LAK on r²SCAN geometries predicts that an O atom (bonded to 3 Ga; 2.82 Å from the defect) at interstitial H (charge +1; as a hydroxyl; nearest metals Ga at 2.4 Å, Ga at 2.5 Å, Ga at 2.8 Å, Ga at 3.0 Å and Ga at 3.1 Å) in amorphous Ga2O3 (remark: such values missed their lab check; a learned potential made the glass; includes a lasting rearrangement of the glass) has a C_Q (e²qQ/h) of ¹⁷O of 4.94 MHz.
RPBE on rescaled r²SCAN geometries predicts that a self-supporting film (orientation (110), thickness 1.14 nm) of copper (Cu) [Fm-3m] (9 atomic layers, with 5.5 H atoms/nm² adsorbed in an ordered layer on the top face) has a N(E_F) per atom of the conductor of 0.370 states/(eV atom).
r²SCAN+rVV10 gives a Hf atom (in C4H12HfN2; bonded to 2 N, and to 4 O of the surface) of the adsorbed product of the step O-H* + O-Hf(NMe2)3* → (O)2Hf(NMe2)2* + HNMe2 (earlier: Hf(NMe2)4 binds at O-H and loses NMe2 as HNMe2) on OH-terminated amorphous HfO2 (6.7 OH nm⁻²) (coverage 0.84 per nm²) (remark: one small patch, and a learned potential made the glass; the product may have lower forms) a shortest Hf–N bond of 2.04 angstrom, a distance from Hf to its farthest bonded N neighbor of 2.28 angstrom, a shortest Hf(adsorbate)–O(surface) bond length of 1.95 angstrom, a longest Hf–O bond length to the surface of 2.33 angstrom and a z coordinate relative to the highest non-hydrogen atom of the slab without adsorbate of -0.7 angstrom.
r2SCAN gives La on W's site in amorphous WSi2 (mean over sites) (remark: not checked against measurements; a learned potential made the glass; some hops differ from the host atom's; only 2 sites gave a value; sites were chosen for an easy hop of the host's atom) a solute–vacancy binding energy for an adjacent W vacancy (positive = attraction) of 2.08 eV.
detailed balance with unit sticking on optB88-vdW//rev-vdW-DF2 gives Rh(acac)3 on Rh(100) (acac: acetylacetonate) (remark: the same calculation in rev-vdW-DF2 missed its lab check on binding energies) a log₁₀ of the desorption rate coefficient in s⁻¹ at 200 °C of -9.9, a log₁₀ of the desorption rate coefficient in s⁻¹ at 300 °C of -4.3 and a log₁₀ of the desorption rate coefficient in s⁻¹ at 400 °C of -0.5.
HSE06 predicts that a Si vacancy near the interface of SiO2 on the polar faces of 4H-SiC (model 3) (0.6 Å into the 4H-SiC from interface 1, the Si face, (0001), of 4H-SiC against SiO2, at a site bonded to 3 C + 1 O, Fermi level at the VBM of 4H-SiC, against Si) (remark: one site in one model; includes a wider rearrangement of the stack; not checked against measurements) has a formation energy of the defect with charge q = -2 of 11.69 eV, a formation energy of the defect with charge q = -3 of 14.67 eV and a formation energy of the defect with charge q = -4 of 18.28 eV.
r²SCAN+rVV10 on r²SCAN geometries gives an added Mo atom in a-GeSe (charge +5, Fermi level at mid-gap, mean over cells' lowest sites) (remark: not checked against measurements; a learned potential made the glass) an incorporation energy with respect to bulk Mo of 2.57 eV and a solution energy with a gas-phase Mo atom as reference of -3.42 eV.
r2SCAN gives a Ge dangling bond (backed by three Si) with added OH near the interface of SiO2 on relaxed Si0.75Ge0.25(001) (0.6 Å into the Si0.75Ge0.25 from interface 2) (remark: one site in one model; this method missed its lab check) an O-H bond distance, charge state 0 of 0.964 angstrom, a harmonic ν(O-H) at charge state 0 of 3783 cm⁻¹, an O-H stretching-mode wavenumber including anharmonicity, charge state 0 of 3611 cm⁻¹, a harmonic ω(O-D) at charge state 0 of 2754 cm⁻¹ and an O-D stretch frequency including anharmonicity, defect charge 0 of 2662 cm⁻¹.
TASK gives an As vacancy near the interface of pseudomorphic Al0.25Ga0.75As on GaAs(001) (3.5 Å into the GaAs from interface 1, at a site bonded to 4 Ga) (remark: one site in one model; a metastable level in HSE06; the same calculation in HSE06 missed its lab check) a (+1/0) charge transition level above the VBM of GaAs of 0.68 eV and a (0/-1) charge transition level above the VBM of GaAs of 0.58 eV.
r²SCAN+rVV10 on rescaled r²SCAN geometries predicts that interstitial S in W [Pm-3n] (most stable site, S next to 5 W, S taken from H2S with release of H2) (remark: not checked against measurements) has a solution energy without ZPE correction of 4.07 eV and a solution energy including r2SCAN zero-point energy of 4.02 eV.
LAK on r²SCAN geometries gives an In atom (bonded to 5 O; 2.85 Å from the defect) at an O vacancy holding one H (charge -1; as H on metal; the missing O was bonded to 4 In; nearest metals In at 1.7 Å, In at 2.4 Å, In at 2.4 Å, In at 2.8 Å and Zn at 3.4 Å) in non-crystalline In-Zn oxide of metal composition In:Zn = 5:1 (remark: such values missed their lab check, which had only other elements; a learned potential made the glass; metals trap two of the electrons, and in HSE06 such forms are almost never as stable as charge +1) a ¹¹⁵In quadrupole coupling C_Q (eQV_zz/h) of -313 MHz.
HSE06 predicts that Mn on the Pb site in tetragonal perovskite lead titanate (remark: less sure for a partly filled d or f shell; the host's gap is unsure; this method missed its lab check) has a (+/0) charge transition level above the VBM of 1.59 eV, a (+/0) charge transition level below the CBM of 1.53 eV, a (0/-) charge transition level above the VBM of 2.91 eV and a (0/-) charge transition level below the CBM of 0.21 eV.
r²SCAN molecular dynamics gives one impact of a neutral 25 eV Br atom on Si(100)-(2×1), with one Br on each dimer atom (incident along the normal, aimed at a point 0.1 Å from the highest Si atom, on a line that passes 0.77 Å from Br 2.1 Å above the top and 0.10 Å from Si at the top, slab at 0 K, at the moment of the greatest force on the projectile) (remark: one trajectory, not a mean) a force acting on the projectile of 41.8 eV/Å, a projectile–Br nearest-neighbor distance of 1.67 angstrom, a projectile depth d below the host's uppermost atom (d < 0 above it) of -3.38 angstrom and a kinetic energy (KE) of the impinging particle of 10.57 eV.
PBEsol predicts that a 4-atom tin nucleus on the clean TaC(100) surface (unreacted with the surface) (remark: the same calculation in r2SCAN+rVV10 missed its lab check) has a relative energy of the upright or heaped isomer with respect to the flat-lying isomer of 0.68 eV.
ωB97M-V/SMD//B3LYP-D4 predicts that Si–O scission (cluster: Si(CH3)2(OH)-OSi(OH)3, model for: low-k OSG, etchant: aq. HF2⁻) (3 further explicit waters, etchant at 1 mol/L, associative path) (remark: this method missed its lab check) has a G(reactant complex) − G(separated reactants) at 25 °C of 1.5 kJ mol⁻¹, a G(TS1) − G(separated reactants) for Si–F formation at 25 °C of 62.1 kJ mol⁻¹, a relative Gibbs energy of the intermediate adduct (25 °C, separated reactants taken as zero) of 51.7 kJ mol⁻¹ and a ΔG(separated reactants → product complex) at 25 °C of 6.2 kJ mol⁻¹.
r2SCAN gives an In atom (bonded to 6 O; 3.56 Å from the defect) at an O vacancy holding one H (charge -1; as H on metal; the missing O was bonded to 1 In and 2 Ga; nearest metals In at 1.7 Å, Ga at 1.9 Å, Ga at 2.4 Å, In at 3.2 Å and Ga at 3.4 Å) in non-crystalline In-Ga oxide of metal composition In:Ga = 2:1 (remark: not checked against measurements; a learned potential made the glass; it may ionize in a larger cell; metals trap two of the electrons, and in HSE06 such forms are almost never as stable as charge +1; without the cell's charged background, about 0.2 eV higher per unit of positive charge; with the core hole its sign may differ) an initial-state contribution to the In 1s binding energy shift from the average over In atoms in the defect-free film of 0.22 eV and an initial-state In 1s core-level shift (CLS) from the same atom's binding energy in the pristine structure of 0.04 eV.
PW6B95-D3(BJ)//ωB97X-D3(BJ) predicts that an intermediate complex in the ligand exchange Zr(C2H5)Cl3 + Zn(C2H5)2 → Zr(C2H5)2Cl2 + Zn(C2H5)Cl in the gas phase (singlet, with both the old and the new bonds, off the path) (remark: not checked against measurements) has a H(298 K) − ΣH(free reactants, 298 K) of -52.3 kJ mol⁻¹.
PBE0-D3(BJ) on r²SCAN+rVV10 geometries gives one He atom in amorphous-phase As2Se3 (at one cell's bottleneck, centred 1.68 Å from the nearest atom of the undisturbed glass, closest contact He to As 2.70 Å) (remark: not checked against measurements; a learned potential made the glass; a lower path may be missing) a permeation energy barrier ΔE_perm (top of the easiest pathway through the glass, with the free gas as zero) of 0.56 eV and an overall diffusion barrier along the optimal minimum-energy path (MEP) through the glass, referenced to the lowest-energy site of 0.56 eV.
DD-PBE0 on HSE06 geometries gives a complex of F on the O site and an O vacancy defect in A-type lanthanum oxide (charge -2, spin 3/2, on the O site with 6 La at a mean 2.73 Å and the O site with 4 La at a mean 2.39 Å, about Cs symmetry, nucleus: La with 6 O at 2.40 to 3.05 Å, 3.76 Å from the atom with the most spin) (remark: the ground state is unsure) an integrated spin magnetization in the atom's Voronoi volume of 0.358 electrons.
PBEsol ΔSCF on r²SCAN geometries gives a complex of La on the Al site and Si on the Al site in α-alumina (charge -1, atom: Si with 3 O at 1.69 to 1.72 Å, part of the defect) (remark: such values missed their lab check; the frozen core may make Si's shifts 10 to 20% too large) a ΔE_B(Si 2p) relative to Si_Al (q = +1) of -3.33 eV.
r2SCAN gives an O atom (bonded to 1 In and 3 Zn; 3.64 Å from the defect) at an O vacancy (charge +2; the missing O was bonded to 4 Zn; nearest metals Zn at 2.1 Å, Zn at 2.4 Å, Zn at 2.5 Å, Zn at 3.1 Å and Zn at 3.2 Å) in non-crystalline In-Zn oxide of metal composition In:Zn = 1:5 (remark: such values missed their lab check; a learned potential made the glass; includes a lasting rearrangement of the glass) a C_Q (e²qQ/h) of ¹⁷O of -2.47 MHz and a quadrupolar asymmetry of 0.28.
LAK on r²SCAN geometries gives a Zn atom (bonded to 4 O; 2.61 Å from the defect) at interstitial H (charge +1; as a hydroxyl; nearest metals Ga at 2.4 Å, Zn at 2.6 Å, Zn at 2.6 Å, Ga at 2.6 Å and Zn at 2.7 Å) in non-crystalline Ga-Zn oxide of metal composition Ga:Zn = 1:1 (remark: such values missed their lab check; a learned potential made the glass; the sign means little, as η is near 1) a nuclear quadrupole coupling constant C_Q of ⁶⁷Zn of -18.7 MHz.
r²SCAN+rVV10 predicts that the band of the umbrella of CH3 bonded to C (one mode per cell) at the reacting site after the step O-MoCl4* + BEt3 → O-MoEtCl3* + BEt2Cl (earlier: MoCl5 binds at O-H and loses Cl as HCl) on hydroxylated (101) face of α-cristobalite SiO2 with 4.9 OH nm⁻² present as single silanols (1.6 nm² cell) (remark: such values missed their lab check in r2SCAN+rVV10; the product may have lower forms) has an ω_harm of 1368 cm⁻¹ and a harmonic band position after H → D exchange of 1030 cm⁻¹.
r²SCAN + T-matrix and Boltzmann transport gives Mn on the In site in indium arsenide (InAs) (charge -1, 5 unpaired electrons, no free-carrier scattering, 1e20 defects/cm³) (remark: this method missed its lab check on dopants that give free carriers; the defect's scattering is probably a little low; leaves out scattering by the defect's spin or reorientation; the change in the bonds probably reaches beyond the atoms calculated; the host's gap nearly or wholly closes in this functional) a lattice thermal conductivity at 300 K with defect scattering from force-constant changes only of 19.6 W/(m·K).
rev-vdW-DF2 gives diffusion of the interstitial H in bulk CoSi2 (remark: the same calculation in r2SCAN missed its lab check) a migration energy of 0.23 eV.
HSE06 gives a complex of B on the Si site and antisite N on the O sublattice in disilicon dinitride oxide (Si2N2O) [Cmc2_1] (in its lowest form at each charge) (remark: the supercell may bias an open shell's anisotropy; not checked against measurements) a lowest principal value of the elastic dipole tensor for q = +1, E_F = E_VBM (positive = expansive) of -5.6 eV, a middle eigenvalue of the elastic dipole tensor, charge state +1, E_F at the valence band maximum (positive for lattice expansion) of -1.5 eV and a maximum eigenvalue of the elastic dipole tensor P_ij for q = +1 and E_F = E_VBM (positive = expansive) of 0.9 eV.
LDA on rescaled PBEsol geometries predicts that the step running along the [001] direction on the (110) facet of iridium (Ir) [Fm-3m] (unreconstructed, one layer high) (remark: not checked against measurements; not converged with the slab's thickness or the k-mesh; not resolved from the numerical error) has a prefactor A of the repulsive energy per unit length A/w² between steps a distance w apart of 368 meV Å.
PBEsol on r²SCAN geometries predicts that a recoiling S atom in MoS2 (2H polytype, bonded to 3 Mo, 150-atom cell at 0 K, at r2SCAN+rVV10's lattice, kicked along [-1 0.24 0.76 0.03], 38° from pointing at a bonded neighbour, on a line that passes 0.9 Å from the S atom 3.0 Å ahead, one trajectory after a recoil of 18.8 eV) (remark: not checked against measurements) has an excess potential energy ΔE_pot over the pristine lattice at the trajectory's highest-energy snapshot of 13.79 eV.
harmonic transition-state theory on RPBE//rev-vdW-DF2 gives the reaction Cu(P(CH3)3)(Cp)* → Cu(Cp)* + P(CH3)3* on Al-terminated θ-CuAl2(001) precovered with 16.4 H per nm² (1.83 nm² cell) (remark: the surface itself rearranges; the layer rearranges into a higher form than its reference, and a lower one may exist; may include a further rebuilding of the surface; may be too fast, as any rise to the separated fragments isn't counted) a log10 of the reactive uptake coefficient at 300 °C, excluding site blocking by the layer of -18.8.
rev-vdW-DF2 gives solid Ga2(CH2SiMe3)4(dmae)2 (CH2SiMe3 has SMILES C[Si](C)(C)[CH2-]) (molecular crystal, space group C2/c, 2 formula units per primitive cell, hypothetical packing copied from the In analogue) a mass per unit volume of 1.222 g/cm³ and a lattice parameter (unique axis) of 17.447 angstrom.
RPBE gives V_O near the a-SiO2/1L-MoS2 interface (8.0 Å into the amorphous SiO2 from interface 1, total charge 0, reaction: Si-Si + H2 → Si-H + H-Si) (remark: one path at one site in one model; may include a change elsewhere in the stack; not checked against measurements) an initial-state energy, E_IS, with the lone neutral site and H2 in the gas phase as the energy zero of 0.51 eV, a transition-state energy, E_TS, with the bare neutral site and H2 in the gas phase as the energy zero of 2.38 eV and a ΔE_FS vs. neutral site + H2(g) of -0.71 eV.
PBEsol on r²SCAN geometries gives the recoil ejection of F from the surface of fluorinated rutile GeO2(110), with 5.6 terminal F and 5.6 bridging F per nm² (kick along the outward normal to the F atom, which has 1 F-Ge bond to the surface and is outermost, 1.07 nm² cell at 0 K) (remark: not checked against measurements) a single-point removal energy of neutral F with no geometry optimization of 4.99 eV.